DFT results

Cu2LaLuO6 in R32 by SCAN (remark: doubtful: it includes the strain energy of another functional's geometry) → energy of mixing from LaCuO3 and LuCuO3 in the R-3c structure 19.40 meV/atom